Computed values

formula & system & functional & remark & average ICOHP per intact back bond to Ge or Si prior to modification, for surface Si subsequently coordinated by 2 added F [eV] & ⟨ICOHP⟩ after modification (intact back bonds to Ge and Si, surface Si with 2 added F) [eV] \\
\hline
Si0.5Ge0.5(100)-(2×1) with one H per dimer atom, after adsorption of 1.6 HF per nm² & surface area of 1.23 nm² per cell & r2SCAN+rVV10 & a rebuilt layer, which a real surface needn't reach; from a provisional projection; one random arrangement of the alloy & -5.52 & -5.89 \\